Simulation summary

compound, case, functional, remark, net spin on the atom (in its Voronoi cell) [electrons]
α-germanium, "point defect Hg_Ge, at the measured lattice, charge -1, spin 1/2, about Cs symmetry, nucleus: Ge with 3 Ge at 2.42 to 2.45 Å and 1 Hg at 2.51 Å, 4.1 Å from the atom with the most spin, mean of 2 alike", PBEsol on HSE06 geometries, probably depends on the cell's size; sensitive to the k-mesh, 0.032